DFT results

Formula & Symmetry & Method & Mixing energy relative to SiSe and SiS in the Cmc21 structure [meV/atom] \\
\hline
Si$_{4}$Se$_{3}$S & P1, triclinic & rev-vdW-DF2 & 3.097 \\